Computed values

With PBEsol on HSE06 geometries, we obtain for the Ti–Li complex (Ti$_\text{Hf}$–Li$_\text{i}$) in monoclinic hafnium(IV) oxide (space group P2$_1$/c) (charge 0, spin 1/2, about C1 symmetry, nucleus: Hf with 7 O at 2.04 to 2.25 Å, 3.37 Å from the atom with the most spin) a spin-up minus spin-down electron count in the atom's Voronoi cell of 0.007 electrons.
With r²SCAN on HSE06 geometries, we obtain for the Mg–F complex (Mg$_\text{Si}$–F$_\text{i}$) in 4H-carborundum (4H polytype, charge +1, spin 1, on the quasi-cubic site of Si, about Cs symmetry, nucleus: Si with 4 C at 1.85 to 1.89 Å, 1.85 Å from the atom with the most spin, mean of 2 alike, the lower in isotropic coupling's size of 2 such) a spin-up minus spin-down electron count in the atom's Voronoi cell of -0.002 electrons.
Calculations on the F–Ti complex (F$_\text{O}$–Ti$_\text{Hf}$) in hafnium zirconate (space group Pc) (polar orthorhombic phase, Hf and Zr in alternate (001) planes, charge -1, spin 1, on the O site with 2 Hf and 1 Zr at a mean 2.11 Å, about C1 symmetry, nucleus: Zr with 7 O at 2.05 to 2.26 Å, 3.89 Å from the atom with the most spin) with DFT-HSE06 yield a spin-up minus spin-down electron count in the atom's Voronoi cell of 0.005 electrons, an integrated s spin density inside the atomic PAW sphere of 0.001 electrons and a d-orbital spin population in the atom's PAW sphere of 0.004 electrons.